Computed values

crystal; space group; system; method; remark; result
C14 Mg₂Er; -; (101̄0) face, 5.3 Å thick layer; DFT-PBEsol; -; "electronic density of states near the Fermi level (within about 0.2 eV) 3.420 states/eV per atom; near-E_F spin polarization -68.66 %; highest spin magnetic moment among all atomic sites 2.349 Bohr magnetons"
Sc6Zr2Ag; P-62m; (10-10) surface, 14.6 Å film; BEEF-vdW; -; electronic density of states near the Fermi level (within about 0.2 eV) 1.499 states/eV per atom
ZrNb2WN4; P3m1; (11-20) surface, 5.9 Å film; hybrid DFT (HSE06); -; electronic density of states near the Fermi level (within about 0.2 eV) 0.317 states/eV per atom
monoclinic ScCr₂Te₄; #12; -; rev-vdW-DF2; -; "electronic density of states near the Fermi level (within about 0.2 eV) 0.560 states/eV per atom; near-E_F spin polarization 42.57 %; highest spin magnetic moment among all atomic sites 3.149 Bohr magnetons"
orthorhombic Ca₃Zn₄; #71; (010) face, 6.6 Å thick layer; r2SCAN+rVV10; doubtful; electronic density of states near the Fermi level (within about 0.2 eV) 0.691 states/eV per atom
ytterbium trialuminide; -; (311)-oriented slab, with a thickness of about 8 Å; hybrid DFT (HSE06); -; electronic density of states near the Fermi level (within about 0.2 eV) 0.378 states/eV per atom
tetragonal CoPt₄Ni; #123; (110) face, 3.8 Å thick layer; AM05; -; "electronic density of states near the Fermi level (within about 0.2 eV) 1.640 states/eV per atom; near-E_F spin polarization -28.55 %; highest spin magnetic moment among all atomic sites 2.034 Bohr magnetons"
LaPt2SnP; P4/nmm; -; hybrid DFT (HSE06); -; electronic density of states near the Fermi level (within about 0.2 eV) 0.436 states/eV per atom
monoclinic Zr₂NbTe₆; #12; two-dimensional crystal, 2 layers thick; HSE06+D3(BJ); -; electronic density of states near the Fermi level (within about 0.2 eV) 0.378 states/eV per atom
tetragonal CaFe₂Si₂; #139; (101) face, 3.6 Å thick layer; HSE12s; -; "electronic density of states near the Fermi level (within about 0.2 eV) 0.280 states/eV per atom; highest spin magnetic moment among all atomic sites 2.887 Bohr magnetons"
orthorhombic ScNbB₃; #63; (001) face, 6.2 Å thick layer; DFT (r2SCAN); -; electronic density of states near the Fermi level (within about 0.2 eV) 0.473 states/eV per atom
rhombohedral Zr₆RuIn; #148; (101̄0) face, 11.7 Å thick layer; DFT-PBEsol; -; electronic density of states near the Fermi level (within about 0.2 eV) 1.169 states/eV per atom
Co2N; Pnnm; -; DFT (r2SCAN); doubtful: the average over energy may be far from the value at the Fermi level itself, and can even change the other way; electronic density of states near the Fermi level (within about 0.2 eV) 0.783 states/eV per atom
monoclinic TaNb₃Ti₂C₆; #12; (100) face, 9.3 Å thick layer; HLE17; -; electronic density of states near the Fermi level (within about 0.2 eV) 0.471 states/eV per atom
orthorhombic Cs₂HgBr; #63; (001) face, 7.7 Å thick layer; hybrid DFT (HSE06); doubtful; electronic density of states near the Fermi level (within about 0.2 eV) 0.302 states/eV per atom
orthorhombic In₂CrTeO₈; #65; (010) face, 3.4 Å thick layer; DFT-PBEsol; -; "electronic density of states near the Fermi level (within about 0.2 eV) 0.347 states/eV per atom; near-E_F spin polarization 99.14 %; highest spin magnetic moment among all atomic sites 1.783 Bohr magnetons"
tetragonal CeScSb; #139; -; TASK; -; "electronic density of states near the Fermi level (within about 0.2 eV) 1.885 states/eV per atom; near-E_F spin polarization 91.40 %; highest spin magnetic moment among all atomic sites 1.376 Bohr magnetons"
tetragonal ZrMnPt₂; #119; -; DFT (r2SCAN); -; "electronic density of states near the Fermi level (within about 0.2 eV) 0.356 states/eV per atom; avg. Fermi velocity v_F 5.210 10⁵ m/s; near-E_F spin polarization -32.74 %; highest spin magnetic moment among all atomic sites 3.796 Bohr magnetons"
tetragonal Ir₄Cu; #87; (101) face, 9.6 Å thick layer; r2SCAN+SOC; -; electronic density of states near the Fermi level (within about 0.2 eV) 0.946 states/eV per atom
cubic CaIrP; #198; (001) face, 9.2 Å thick layer; hybrid DFT (HSE06); -; electronic density of states near the Fermi level (within about 0.2 eV) 0.446 states/eV per atom
orthorhombic MoIr₂; #63; (010) face, 14.3 Å thick layer; DFT (LDA); -; electronic density of states near the Fermi level (within about 0.2 eV) 1.009 states/eV per atom
orthorhombic Sc₃GeS₂; #71; (001) face, 5.6 Å thick layer; DFT (r2SCAN); -; electronic density of states near the Fermi level (within about 0.2 eV) 0.540 states/eV per atom
rhombohedral Ba₂CuZn; #160; -; vdW-DF; -; "electronic density of states near the Fermi level (within about 0.2 eV) 0.763 states/eV per atom; avg. Fermi velocity v_F 4.179 10⁵ m/s"
tetragonal EuGa₄; #139; -; DFT (r2SCAN); -; "electronic density of states near the Fermi level (within about 0.2 eV) 0.285 states/eV per atom; near-E_F spin polarization 39.57 %; highest spin magnetic moment among all atomic sites 6.902 Bohr magnetons"
monoclinic Zr₂IrZn; #11; (100) face, 10.1 Å thick layer; WC; -; electronic density of states near the Fermi level (within about 0.2 eV) 0.815 states/eV per atom
monoclinic Au₃In₂Bi₂; #12; (001) face, 11.5 Å thick layer; HSE12s; -; electronic density of states near the Fermi level (within about 0.2 eV) 0.309 states/eV per atom
NiAs-type NbS; P63/mmc; (10-10) surface, 11.3 Å film; DFT-PBEsol; -; electronic density of states near the Fermi level (within about 0.2 eV) 0.635 states/eV per atom
orthorhombic Ag₇Al₃; #25; (110) face, 4.7 Å thick layer; DFT (LDA); doubtful; electronic density of states near the Fermi level (within about 0.2 eV) 0.307 states/eV per atom
IrNi3Se8; P-3m1; sheet, 3 layers; r2SCAN+rVV10; -; electronic density of states near the Fermi level (within about 0.2 eV) 0.300 states/eV per atom
Zr4TiIn5; P4/mmm; (110) surface, 6.5 Å film; DFT-PBEsol; -; electronic density of states near the Fermi level (within about 0.2 eV) 1.193 states/eV per atom
rhombohedral SrCoNi₂; #166; -; mBEEF; -; "electronic density of states near the Fermi level (within about 0.2 eV) 0.800 states/eV per atom; avg. Fermi velocity v_F 3.907 10⁵ m/s; near-E_F spin polarization -54.69 %; highest spin magnetic moment among all atomic sites 1.856 Bohr magnetons"
Ta2Pt; I4/mcm; (100) surface, 12.7 Å film; DFT (LDA); -; electronic density of states near the Fermi level (within about 0.2 eV) 0.996 states/eV per atom